{"formula": "gaseous Sn(NH2)3", "case": "name: triamidotin", "xc": "CCSD(T)//ωB97X-D3(BJ)", "remark": "not checked against measurements", "ionisation energy (vertical) [eV]": 7.37, "vertical electron affinity [eV]": 1.47, "adiabatic electron affinity (EA_a) [eV]": 2.08, "VDE (anion) [eV]": 2.46}
{"formula": "gaseous SiF2(SH)", "case": "name: difluoro(sulfanyl)silicon", "xc": "PBE0-D3(BJ)//ωB97X-D3(BJ)", "remark": "not checked against measurements", "ionisation energy (vertical) [eV]": 9.30, "adiabatic IE [eV]": 8.01, "vertical electron affinity [eV]": 1.40, "adiabatic electron affinity (EA_a) [eV]": 2.21, "VDE (anion) [eV]": 2.88}